First-principles data

[rev-vdW-DF2] c-[C(C(C)(CH3))CCHC(CH3)(O)CHCH]* → c-[C(C(C)(CH2))CCHC(CH3)(O)CHCH]* + H* on Ru(10-11) (remark: not checked against measurements): reaction energy (each species adsorbed separately) = -0.23 eV
[rev-vdW-DF2] reaction MoO(acac)2* → MoO(acac)* + acac* on Mo(321), acac: acetylacetonate (remark: this method puts whole depositions too far uphill): reaction energy (each species adsorbed separately) = -1.36 eV